Formula  Space group  Case  Functional  Result
LaZnPO  No. 129  (100) slab, slab thickness = 12.0 Å  LDA  ionization potential (IP) 4.05 eV
TiGa₂F₈  No. 12  Pb atom occupying a Ga lattice site, substituted fraction x = 1/6  LDA+U  total spin moment per cell 1 Bohr magnetons; largest atomic spin magnetic moment 0.760 Bohr magnetons
SrRuPF  No. 129  (100) slab, slab thickness = 14.0 Å  r2SCAN  surface energy σ 1.31 J/m²
Sc₈PdCu₂  No. 12  (110) slab, slab thickness = 13.4 Å  PET-MAD-S 1.6 (machine-learned potential)  surface energy σ 1.57 J/m²